Calculated properties

HfCu (P4/nmm) by r2SCAN meta-GGA => orientationally averaged coefficient of linear thermal expansion α_L at 300 K from fully quasiharmonic r²SCAN calculations 10.1 10⁻⁶/K, fraction of the positive contribution to thermal expansion canceled by modes with negative Grüneisen parameters at 300 K (r2SCAN) 0.00 %, thermally induced film stress on silicon per unit temperature difference (from the r2SCAN expansion coefficient) 1.56 MPa/K
SrNiGa6 (P4/mmm) by phonons alone in r2SCAN, at 300 K => electron λ_mfp (300 K, r2SCAN) 11.0 nm
monoclinic Ag2CO3 (P2_1/m), temperature: 300 by Boltzmann equation in PET-MAD, on a structure that the potential relaxed and DFT didn't => average phonon linewidth as a percentage of frequency at 300 K from a BTE calculation with a machine learning potential (MLP) 11.98 %
rhombohedral Na3PO4 (R3c) by r2SCAN meta-GGA => magnetic moment per atom 0.0 μ_B/atom
hexagonal Y2BiTe (P6_3/mmc), spin-orbit: if heavy by the bands' velocities (r2SCAN, with PBEsol's spin-orbit correction) => ħω_p (r2SCAN, incl. any SOC correction) 3.28 eV
orthorhombic WB2 (Pmmn), (001) surface by r2SCAN meta-GGA => γ_surf 3.2 J m-2
rhombohedral Sn4As (R-3m) by r2SCAN meta-GGA => spin polarization of the current (negative for minority spin) 0.00 %, lowest Drude plasma frequency in any crystal direction 5.57 eV, intraband plasma frequency maximised over crystal directions 6.90 eV, ρ × λ 13.4 10⁻¹⁶ Ω m², ρ × λ (best axis) 11.9 10⁻¹⁶ Ω m², resistivity scaling figure of merit ρ_0 × λ (worst axis) 17.7 10⁻¹⁶ Ω m²
orthorhombic V4CrRu (Cmmm) by r2SCAN meta-GGA => spin polarization of the current (negative for minority spin) 0.00 %, lowest Drude plasma frequency in any crystal direction 4.84 eV, intraband plasma frequency maximised over crystal directions 5.82 eV, ρ × λ 10.2 10⁻¹⁶ Ω m², ρ × λ (best axis) 8.9 10⁻¹⁶ Ω m², resistivity scaling figure of merit ρ_0 × λ (worst axis) 12.0 10⁻¹⁶ Ω m²
L12 Ni3Pd (Pm-3m) by r2SCAN meta-GGA => formation energy from the elements 0.0 eV atom⁻¹
NH4MgF3 (P-4m2) by HSE06 hybrid DFT => calculated band gap E_g 9.1 eV
orthorhombic RbLuF4 (Pnma) by HSE06 hybrid DFT => calculated band gap E_g 8.8 eV
hexagonal SrIn2As2 (P6_3/mmc) by r2SCAN+rVV10 with the gap of HSE06, with independent particles => imaginary part of the film's refractive index at 193 nm 2.28, refractive index n of the film at 193 nm 1.04